Calculated properties

Crystal & Symmetry & Method & Remark & net magnetization [μB per atom] \\
\hline
Ga2NbO5 & P-1 & r²SCAN & the magnetic order is undecided & 0.01 \\
tetragonal Zn₂TiO₄ & - & r²SCAN & - & 0.00 \\
cubic LuScVFe₃ & P2₁3, #198 & r²SCAN & - & 0.50 \\
tetragonal La₂CuMnAsO₂Te & P4/nmm, #129 & r²SCAN & - & 0.00 \\
orthorhombic BaPtTe₂ & Cmcm, #63 & r²SCAN & - & 0.00 \\
monoclinic Nb₂S₃ & P2₁/m, #11 & r²SCAN & the magnetic order is undecided & 0.03 \\
TiW2O6 & P3m1 & r²SCAN+U & - & 0.00 \\
BaHfTe2 & R-3 & r²SCAN & - & 0.08 \\
hexagonal PdPt₉ & P6̄m2, #187 & r²SCAN & the magnetic order is undecided & 0.19 \\
monoclinic Cu₂TaO₄ & P2₁/c, #14 & r²SCAN & - & 0.00 \\
monoclinic Ba₃O₂(O₂) & C2/m, #12 & r²SCAN & - & 0.00 \\
triclinic PtTiF₇ & P1, #1 & r²SCAN+rVV10 & - & 0.00 \\
monoclinic AlGe₃N₅ & Cc, #9 & r²SCAN & - & 0.00 \\
monoclinic Fe₅O₈ & C2/m, #12 & r²SCAN+U & - & 0.31 \\
triclinic In₂SiTe₅ & P1̄, #2 & r²SCAN+rVV10 & - & 0.00 \\
tetragonal Tl₂InTaS₅ & I4/mmm, #139 & r²SCAN & - & 0.00 \\
orthorhombic BaO & Amm2, #38 & r²SCAN & - & 0.00 \\
tetragonal CaTiRhAgBi₃ & P4/nmm, #129 & r²SCAN & - & 0.00 \\
trigonal In₂CrTe₆ & P3̄m1, #164 & r²SCAN+rVV10 & - & 0.39 \\
monoclinic K₂NaCr₃H₁₂ & C2/c, #15 & r²SCANh & - & 0.00 \\
triclinic AgAuCF₆ & P1, #1 & r²SCAN+rVV10 & - & 0.00 \\
quadruple perovskite LaMn₃Cr₄O₁₂ & - & r²SCAN & - & 0.00 \\
trigonal Nb₃Fe₂Co₄Al₃ & P3̄m1, #164 & GGA-PBEsol & - & 0.33 \\
monoclinic Sr₃BiO₅ & P2₁/m, #11 & r²SCAN & - & 0.00 \\
orthorhombic Sr₃RuO₅ & Pcca, #54 & r²SCAN & the magnetic order is undecided & 0.22 \\
tetragonal LiAl(SeO₄)₂ & P4̄, #81 & r²SCAN & - & 0.00 \\
cubic MgCoSb₆ & Pn3̄, #201 & r²SCAN+rVV10 & - & 0.00 \\
BiCu3SnS4 & P3m1 & r²SCAN+rVV10 & - & 0.00 \\
LaTi3O6 & P21/m & r²SCAN+U & - & 0.00 \\
monoclinic LiLuScTaO₆ & Pm, #6 & r²SCAN & - & 0.00 \\
LiAlCr4S8 & F-43m & r²SCAN & - & 0.00 \\
monoclinic Mo₅Si₂ & P2, #3 & r²SCAN & - & 0.00 \\